Computed values

Task: estimate the SevenNet-l3i5 (machine-learned potential) result for CdGa2 (space group I4/mmm).
Answer: energy of formation 0.1 eV/atom

Task: estimate the r²SCAN result for VPd3 (space group Pm-3m) (+1% biaxial strain in the (001) plane, other dimensions held).
Answer: net moment 0.4 μB/atom

Q: What does HSE06 give for BaLaO6I (space group P312)?
A: The calculated band gap is 3.8 eV.

Task: estimate the HSE12s result for Cu1 Ga2 P1 Se2 (space group #119).
Answer: onset of strong absorption (10 per μm) 2.609 eV, reflectance at 589 nm 26.54 %, refractive index at 589 nm 3.109, extinction coefficient at 589 nm 0.209, refractive index at 193 nm 2.898 and extinction coefficient at 193 nm 2.024

Q: What does r²SCAN give for Cu3Au-type PtNi3 (ferromagnetic (111) sheets with alternating magnetization)?
A: The calculated band gap is 0.0 eV.

Q: What does LDA give for NaBrF2 (space group R-3m) (at 10 GPa)?
A: The hole mass (harmonic mean over directions) is 0.773 m_e.

Q: What does rSCAN give for Pd3In (space group Pm-3m) (+3.6% biaxial strain in the (110) plane)?
A: The density of states within about 0.2 eV of the Fermi level is 0.730 states/eV per atom, the mean Fermi velocity is 3.828 10⁵ m/s, the energy relative to the unstrained cell is 27.79 meV/atom and the mean in-plane stress, positive in tension is 7.509 GPa.

Task: estimate the r²SCAN result for As1 B8 N2 P3 Sb2 (space group #5).
Answer: energy of formation -0.1 eV/atom

Q: What does SevenNet-0 (machine-learned potential) give for SrSnS3 (space group Pm-3m) (at 12 GPa)?
A: The shear modulus (Hill average) is 39.83 GPa, the Young's modulus (Hill average) is 107.3 GPa, the elastic constant C11 is 227.0 GPa, the elastic constant C12 is 61.88 GPa, the elastic constant C44 is 23.28 GPa and the Poisson's ratio (Hill average) is 0.347.

Task: estimate the r²SCAN result for Ba1 Rh2 Sn1 (space group #194) (biaxially strained by -3% in the (10-10) plane).
Answer: calculated band gap 0.0 eV

Task: estimate the HSE06+D3 result for CBr3F3Ge (space group C2/m) (at 1 GPa).
Answer: calculated band gap 4.8 eV

Q: What does PBEsol give for Co1 Ge1 Mn2 (space group #216) (remark: doubtful)?
A: The energy of formation is -0.2 eV/atom.